Calculated properties

With r²SCAN+SOC, we obtain for ordered Hf₀.₅Zr₀.₅Au₂CuZn₂ (C2/m) (remark: doubtful: the cell and its end members may not have kept one structure) an excess enthalpy over a mechanical mixture of P3̄m1 ZrAu₂CuZn₂ and P3̄m1 HfAu₂CuZn₂ of 0.315 meV/atom.